Q: What does harmonic transition-state theory on r2SCAN+rVV10//rev-vdW-DF2 give for the reaction Rh(cod)(Cp)* + O* → Rh(cod)* + cyclo[CH(O)CHCHCHCH]* on Rh(100) (cod: 1,5-cyclooctadiene) (remark: the same calculation in rev-vdW-DF2 missed its lab check on barriers; the path may rise further; the barrier may be too low, as DFT didn't follow the whole path; only an estimate, as no saddle converged)?
A: The log10 of the forward rate coefficient in s⁻¹ per surface site at 200 °C, for unit coverages of the reactants is 6.0, the log10 of the forward rate coefficient in s⁻¹ per surface site at 300 °C, for unit coverages of the reactants is 7.1, the log10 of the forward rate coefficient in s⁻¹ per surface site at 400 °C, for unit coverages of the reactants is 7.9 and the log₁₀(k_−1/s⁻¹), reverse step, per site with θ = 1 for each reacting adsorbate, T = 300 °C is -7.0.

Q: What does harmonic transition-state theory on rev-vdW-DF2 give for CHCHCCHCO(ads) → CHCHCCH(ads) + CO(ads) on Ir(100) (remark: this method missed its lab check on barriers)?
A: The log10 of the forward rate coefficient in s⁻¹ at 200 °C is 9.8, the log10 of the forward rate coefficient in s⁻¹ at 300 °C is 10.4, the log10 of the forward rate coefficient in s⁻¹ at 400 °C is 10.8 and the log₁₀(k_−1/s⁻¹), reverse step, per site with θ = 1 for each reacting adsorbate, T = 300 °C is 0.7.

Q: What does harmonic transition-state theory on r2SCAN+rVV10//rev-vdW-DF2 give for CH₃CH₂I(ads) → C₂H₅(ads) + I(ads) on Ru(0001) at an I precoverage of 4.9 nm⁻² (slab cell with a surface area of 1.02 nm²) (remark: the same calculation in rev-vdW-DF2 missed its lab check on clean surfaces' barriers; further bonds break past the saddle)?
A: The log10 of the forward rate coefficient in s⁻¹ at 200 °C is 10.1, the log10 of the forward rate coefficient in s⁻¹ at 300 °C is 10.5, the log10 of the forward rate coefficient in s⁻¹ at 400 °C is 10.8 and the log₁₀(k_−1/s⁻¹), reverse step, per site with θ = 1 for each reacting adsorbate, T = 300 °C is 5.2.

Q: What does harmonic transition-state theory on optB88-vdW//rev-vdW-DF2 give for the reaction Ru(chd)(CO)3* → Ru(cyclo[CH2CHCHCHCHCH])(CO)3* + H* on Al-terminated RuAl(100) precovered with 1.9 CH3CH(CH2)CH3 per nm² (1.61 nm² cell, chd: 1,3-cyclohexadiene) (remark: the same calculation in rev-vdW-DF2 missed its lab check on clean surfaces' barriers; may be too fast, as any rise to the separated fragments isn't counted)?
A: The log10 of the forward rate coefficient in s⁻¹ at 200 °C is 2.4, the log10 of the forward rate coefficient in s⁻¹ at 300 °C is 4.4 and the log10 of the forward rate coefficient in s⁻¹ at 400 °C is 5.8.

Task: estimate the harmonic transition-state theory on rev-vdW-DF2 result for dissociation of adsorbed CH₃N(CH₃)CH₂CH₂NCH₃ into CH₃N(CH₃)CH₂CH₂NCH₂* and H* on Al-terminated NiAl(100) (remark: this method missed its lab check on barriers; the barrier may be too low, as DFT didn't follow the whole path).
Answer: log10 of the forward rate coefficient in s⁻¹ at 200 °C 4.4, log10 of the forward rate coefficient in s⁻¹ at 300 °C 5.9, log10 of the forward rate coefficient in s⁻¹ at 400 °C 7.0 and log₁₀(k_−1/s⁻¹), reverse step, per site with θ = 1 for each reacting adsorbate, T = 300 °C 0.9

Task: estimate the harmonic transition-state theory on RPBE//rev-vdW-DF2 result for the reaction Mo((CH3)3CN)2Cl2* + B* → Mo((CH3)3CN)2Cl* + BCl* on Mo(110) precovered with 24.0 B per nm² (slab cell with a surface area of 1.75 nm²) (remark: an adsorbed state may be short-lived; the barrier may be far too high, as the path may not begin at the reactant's lowest pose; the search may have missed a lower arrangement of the layer; may be too fast, as any rise to the separated fragments isn't counted).
Answer: log10 of the forward rate coefficient in s⁻¹ per surface site at 200 °C, for unit coverages of the reactants -0.1, log10 of the forward rate coefficient in s⁻¹ per surface site at 300 °C, for unit coverages of the reactants 2.7 and log10 of the forward rate coefficient in s⁻¹ per surface site at 400 °C, for unit coverages of the reactants 4.7

Q: What does harmonic transition-state theory on optB88-vdW//rev-vdW-DF2 give for cleavage of MoO₂Cl₂* into MoOCl₂* + O* on a tetragonal MoSi₂(112) slab terminated by Si and pre-covered by 4.0 N(CH₃)₂ per nm² (slab cell with a surface area of 1.24 nm²) (remark: the same calculation in rev-vdW-DF2 missed its lab check on clean surfaces' barriers; the surface itself rearranges; it may split as it lands; may be too fast, as any rise to the separated fragments isn't counted)?
A: The log10 of the forward rate coefficient in s⁻¹ at 200 °C is 10.1, the log10 of the forward rate coefficient in s⁻¹ at 300 °C is 10.6 and the log10 of the forward rate coefficient in s⁻¹ at 400 °C is 11.0.

Q: What does harmonic transition-state theory on RPBE//rev-vdW-DF2 give for the reaction Al(CH3)2Cl* → Al(CH3)Cl* + CH3* on Al-terminated θ-CuAl2(001) precovered with 3.8 (Cp) per nm² (slab cell with a surface area of 1.83 nm²) (remark: the surface itself rearranges; an adsorbed state may be short-lived; the barrier may be far too high, as the path may not begin at the reactant's lowest pose; the layer rearranges into a higher form than its reference, and a lower one may exist; the search may have missed a lower arrangement of the layer; may be too fast, as any rise to the separated fragments isn't counted)?
A: The log10 of the forward rate coefficient in s⁻¹ at 200 °C is -14.4, the log10 of the forward rate coefficient in s⁻¹ at 300 °C is -10.0 and the log10 of the forward rate coefficient in s⁻¹ at 400 °C is -6.9.

Q: What does harmonic transition-state theory on r2SCAN+rVV10//rev-vdW-DF2 give for Ni(TMEDA)Cl₂* + Al(CH₃)₃* → Ni(TMEDA)Cl* + Al(CH₃)₃Cl* on Al-terminated Ni₂Al₃(101̄1) (tmeda: tetramethylethylenediamine) (remark: the same calculation in rev-vdW-DF2 missed its lab check on barriers; only an estimate, as no saddle converged)?
A: The log10 of the forward rate coefficient in s⁻¹ per surface site at 200 °C, for unit coverages of the reactants is 3.4, the log10 of the forward rate coefficient in s⁻¹ per surface site at 300 °C, for unit coverages of the reactants is 5.2, the log10 of the forward rate coefficient in s⁻¹ per surface site at 400 °C, for unit coverages of the reactants is 6.5 and the log₁₀(k_−1/s⁻¹), reverse step, per site with θ = 1 for each reacting adsorbate, T = 300 °C is 2.6.

Q: What does harmonic transition-state theory on RPBE//rev-vdW-DF2 give for the reaction (Cp)* → cyclo[CCHCHCHCH]* + H* on Al-terminated D023-ZrAl3(110)?
A: The log10 of the forward rate coefficient in s⁻¹ at 200 °C is -0.5, the log10 of the forward rate coefficient in s⁻¹ at 300 °C is 1.8, the log10 of the forward rate coefficient in s⁻¹ at 400 °C is 3.4 and the log₁₀(k_−1/s⁻¹), reverse step, per site with θ = 1 for each reacting adsorbate, T = 300 °C is 3.4.

Task: estimate the harmonic transition-state theory on RPBE//rev-vdW-DF2 result for the reaction Al(CH3)2Cl* → Al(CH3)Cl* + CH3* on Al-terminated γ-TiAl(110) precovered with 3.7 CH3CH(CH3)O per nm² (1.37 nm² cell) (remark: an adsorbed state may be short-lived; the layer rearranges into a higher form than its reference, and a lower one may exist; the search may have missed a lower arrangement of the layer; no saddle, as the path falls straight to the products; may be too fast, as any rise to the separated fragments isn't counted; the reactant is unbound in this method, so this means little).
Answer: log10 of the forward rate coefficient in s⁻¹ at 200 °C -4.1, log10 of the forward rate coefficient in s⁻¹ at 300 °C -1.7 and log10 of the forward rate coefficient in s⁻¹ at 400 °C 0.0

Task: estimate the harmonic transition-state theory on RPBE//rev-vdW-DF2 result for SiHI₂* → SiHI* + I* on Ru/Si-terminated CsCl-type RuSi(110) with 14.4 Si/nm² preadsorbed (slab cell with a surface area of 0.97 nm²).
Answer: log10 of the forward rate coefficient in s⁻¹ at 200 °C 8.3, log10 of the forward rate coefficient in s⁻¹ at 300 °C 9.0 and log10 of the forward rate coefficient in s⁻¹ at 400 °C 9.6

Q: What does harmonic transition-state theory on optB88-vdW//rev-vdW-DF2 give for the step cyclo[CH(SiCl₂)CHCHCHCH]* → (C5H5)* + SiCl₂* on Si/Ti-terminated C54-TiSi₂(131) (axes a < b < c) (remark: the same calculation in rev-vdW-DF2 missed its lab check on barriers)?
A: The log10 of the forward rate coefficient in s⁻¹ at 200 °C is 5.8, the log10 of the forward rate coefficient in s⁻¹ at 300 °C is 7.2, the log10 of the forward rate coefficient in s⁻¹ at 400 °C is 8.1 and the log₁₀(k_−1/s⁻¹), reverse step, per site with θ = 1 for each reacting adsorbate, T = 300 °C is -4.1.

Q: What does harmonic transition-state theory on rev-vdW-DF2 give for the reaction SiCH3* → CH3* + Si* on Si-terminated Mo5Si3(110) (remark: this method missed its lab check on barriers; a much lower path may exist)?
A: The log10 of the forward rate coefficient in s⁻¹ at 200 °C is -2.9, the log10 of the forward rate coefficient in s⁻¹ at 300 °C is -0.2, the log10 of the forward rate coefficient in s⁻¹ at 400 °C is 1.6 and the log₁₀(k_−1/s⁻¹), reverse step, per site with θ = 1 for each reacting adsorbate, T = 300 °C is 5.2.

Task: estimate the harmonic transition-state theory on r2SCAN+rVV10//rev-vdW-DF2 result for the surface reaction SiH₃CH₃_ads → SiH₂CH₃_ads + H_ads on Ti₅Si₃(0001), Si/Ti termination (remark: the same calculation in rev-vdW-DF2 missed its lab check on barriers; run without spin, with rev-vdW-DF2's change with spin added; the program warned about an electronic state; it probably has a faster way to split).
Answer: log10 of the forward rate coefficient in s⁻¹ at 200 °C 8.3, log10 of the forward rate coefficient in s⁻¹ at 300 °C 9.2, log10 of the forward rate coefficient in s⁻¹ at 400 °C 9.8, log₁₀(k_−1/s⁻¹), reverse step, per site with θ = 1 for each reacting adsorbate, T = 300 °C -0.6 and log10 of the reactive sticking coefficient at 300 °C 0.0

Task: estimate the harmonic transition-state theory on RPBE//rev-vdW-DF2 result for the reaction Co(acac)2* → Co(acac)* + acac* on Co/Si-terminated CoSi(100) precovered with 3.8 I per nm² (1.56 nm² cell, acac: acetylacetonate) (remark: a pose with a barely broken bond is lower; an adsorbed state may be short-lived; the surface itself rearranges; the search may have missed a lower arrangement of the layer; a lower path may have been missed; only an estimate, as no saddle converged; may be too fast, as any rise to the separated fragments isn't counted; the reactant is unbound in this method, so this means little).
Answer: log10 of the forward rate coefficient in s⁻¹ at 200 °C 6.7, log10 of the forward rate coefficient in s⁻¹ at 300 °C 7.7 and log10 of the forward rate coefficient in s⁻¹ at 400 °C 8.5